First-principles data

monoclinic HfO2 (space group P21/c), N on O's site next to Nb on Hf's site, charge -1, spin 1/2, on the O site with 4 Hf at a mean 2.20 Å, about C1 symmetry, nucleus: O with 2 Hf at 2.01 to 2.14 Å and 1 Nb at 2.05 Å, 2.05 Å from the atom with the most spin | HSE | ¹⁷O A_iso 2.84 MHz | ¹⁷O dipolar hyperfine coupling T (A∥ = a_iso + 2T) -4.21 MHz | spin density integrated over the atom's Voronoi cell 0.037 electrons | l = 1 component of the spin population in the atom's PAW sphere 0.008 electrons